We ran HISS+SOC on Pb3MgS2Se2 (R-3m) (on the lattice of Pb3CdS2Se2) and found that its theoretical band gap is 0.57 eV.

We ran rVV10 on In2ZrF6 (P-3m1) (-3.6% biaxial strain in the (0001) plane) and found that its lowest optical phonon frequency at Γ (imaginary shown as negative) is 15.06 cm^-1.

When As2BGa (P-4m2) (at 3 gigapascals) is calculated with PBE0-1/3, the theoretical minimum direct band gap is 2.557 eV.

When AgCu3MgSc (R3m) is calculated with DFT (PBEsol) (remark: without LO-TO splitting), the highest phonon wavenumber at q = 0 (without LO–TO splitting) is 298 cm^-1.

When beta-AlCo is calculated with HSEsol, the electronic DOS in a window of about ±0.2 eV centered on the Fermi energy is 0.194 states/eV per atom and the mean carrier speed at the Fermi energy is 3.732 10⁵ m/s.

We ran hybrid DFT (HSE06) on CsNa2P (R-3m) (at the lattice parameters of CsNa2As) and found that its average distance from each atom to its closest neighbor is 3.122 Å and its mean P-site bond distance (CN = 6) is 2.962 Å.

We ran DFT (r2SCAN) on Cs3Pd2RbSe4 (C2) (remark: doubtful) and found that its CBM effective mass is 0.91 mₑ.

We ran DFT (LDA) on K2Na2O4Pb (C2/m) and found that its CBM effective mass is 0.33 mₑ.